Calculated properties

defect complex of an oxygen vacancy and an added fluorine atom near the a-HfO$_2$/a-SiO$_2$ heterointerface, 1.5 Å deep in a-SiO$_2$, measured from interface 1
functional: hybrid DFT (HSE06)
remark: one site in one model; this method missed its lab check
isotropic Hf-177 hyperfine coupling constant of the atom with the largest spin density, charge state 0: 319.4 MHz